CuPdTe₃ (copper palladium telluride) (space group #11) by r2SCAN+rVV10 -> net magnetization 0.00 μ_B/atom
CsMn₂SbBr₂ (space group #115) by r2SCAN -> net magnetization 0.00 μ_B/atom
RbBaNbO₄ (rubidium barium niobium oxide) (space group #129) by r2SCAN -> net magnetization 0.00 μ_B/atom
Hf₂NbO₆ (hafnium niobium oxide) (space group #14) by HSE06 -> net magnetization 0.00 μ_B/atom
Ta₂Co₃Si (tantalum cobalt silicide) (space group #194) by r2SCAN (remark: the magnetic order is undecided) -> net magnetization 0.07 μ_B/atom
BeSnAsP (space group #9) by r2SCAN -> net magnetization 0.00 μ_B/atom
Ti₂Si₅ (titanium silicide) (space group #115) by r2SCAN -> net magnetization 0.00 μ_B/atom
Ag₂PtZrO₅ (silver platinum zirconium oxide) (space group #124) by r2SCAN -> net magnetization 0.22 μ_B/atom
Sr₂Hf₇O₁₆ (strontium hafnium oxide) (space group #148) by HSE06 -> net magnetization 0.00 μ_B/atom
Ta6GeBi (space group Pmma) by r2SCAN -> net magnetization 0.00 μ_B/atom
rock salt SrTe (space group #225) by r2SCAN -> net magnetization 0.00 μ_B/atom
Rh2O3(II)-type Fe2O3 (space group Pbcn) by r2SCAN+U+rVV10 -> net magnetization 0.00 μ_B/atom [measured: Fe2O3 (maghemite (γ)): saturation moment per atom = 0.486 μB (0 K)]
PdO₂ (palladium oxide) (space group #60) by r2SCAN+U -> net magnetization 0.00 μ_B/atom
BiCu₂InTe₄ (bismuth copper indium telluride) (space group #82) by r2SCAN+rVV10 -> net magnetization 0.00 μ_B/atom
Zn₃TeO₄Se₂ (space group #99) by r2SCAN+rVV10 -> net magnetization 0.00 μ_B/atom
Co₂Ni₆Cu₂H₅ (cobalt nickel copper hydride) (space group #164) by PBEsol (remark: the magnetic order is undecided) -> net magnetization 0.00 μ_B/atom